rhombohedral Hg4PbS4Se [R3m, #160] by r2SCAN meta-GGA => energy of formation -0.3 eV/atom
orthorhombic Ba4S2SeTe [Pmmm, #47], +1.5% uniaxial strain along [001], other dimensions held by DFT (PBEsol) (remark: without LO-TO splitting) => top optical phonon 188 cm-1
Rh7Al [Fm-3m] by SCAN => density of states within about 0.2 eV of the Fermi level 0.914 states/eV per atom
tetragonal beryllium cadmium lead selenide (Be2CdPbSe4) [I-4, #82] by r2SCAN meta-GGA (remark: without LO-TO splitting) => top optical phonon 461 cm-1
thortveitite-type In2O7Si2, -2.4% uniaxial strain along [010], other dimensions held by HSE06 hybrid DFT => computed band gap 4.9 eV
tetragonal CsH2K4RbTe2 [I4/mmm, #139], -4.5% uniaxial strain along [110], other dimensions held by r2SCAN meta-GGA => mean distance to the nearest neighbour 2.908 Å, shortest distance from Te to its first shell of neighbours 3.779 Å, longest distance from Te to its first shell of neighbours 3.915 Å
tetragonal Au4Al3 intermetallic [I4/mmm, #139] by DFT (PBEsol) (remark: without LO-TO splitting) => top optical phonon 350 cm-1
cubic ordered NaBr0.75I0.25 [Pm-3m, #221] by HSE06 hybrid DFT => mean electron mass 0.31 m_e
hexagonal MgTi5 intermetallic [P-6m2, #187], at 15 GPa by HSE03 => lowest optical phonon at the zone centre (negative if imaginary) 52.34 cm⁻¹
monoclinic ZnLa2 intermetallic [C2/c, #15] by AM05 => density of states within about 0.2 eV of the Fermi level 1.214 states/eV per atom
orthorhombic Al2BInP4 [Amm2, #38] by LAK => computed smallest direct gap 1.106 eV
monoclinic AlAsGaN [Cc, #9], on the lattice of GaAlNP by GW (G₀W₀@HSE06) => computed band gap 2.3 eV
tetragonal calcium iridium cobalt silicide (CaIrCoSi2) [I-4m2, #119] by HSE06 hybrid DFT => bulk modulus 136 GPa
tetragonal ordered In0.4Al0.6P [I-4m2, #119], at 3 GPa by DFT-LDA => computed smallest direct gap 1.246 eV
monoclinic F4O2Rb2Te [C2/m, #12] by DFT (PBEsol) => computed band gap 3.0 eV
Cs2AuBr [Fm-3m] by vdW-DF-cx => energy of formation -1.3 eV/atom